DFT (r2SCAN) run on BaCrTeO6 [C2] finished: magnetic moment per atom = 0.00 μ_B/atom
DFT (r2SCAN) run on lanthanum silver titanium oxide LaAgTi2O6 [Pc], (110) slab finished: surface formation energy = 1.04 J/m^2